DFT-PBEsol run on Cu2 La1 Mg1 (R-3m) finished: ρλ figure of merit for c-axis transport = 23.39 10⁻¹⁶ Ω m²
DFT-PBEsol run on Zr2CuH2 (I4/mmm), on the lattice of Zr2PdH2 finished: ρλ figure of merit for c-axis transport = 12.84 10⁻¹⁶ Ω m²